Compound	System	Functional	Remark	lg(k_fwd/s⁻¹) at 200 °C	lg(k_fwd/s⁻¹) at 300 °C	lg(k_fwd/s⁻¹) at 400 °C	log₁₀(k_−1/s⁻¹), reverse step, per site with θ = 1 for each reacting adsorbate, T = 300 °C	log10 of the reactive sticking coefficient at 300 °C
the reaction SiCl4* → SiCl3* + Cl* on Si-terminated C54-TiSi2(111) precovered with 8.8 Si per nm²	1.36 nm² cell	harmonic transition-state theory on rev-vdW-DF2	this method missed its lab check on clean surfaces' barriers; DFT didn't follow the whole path	5.6	6.7	7.5	1.2	-6.0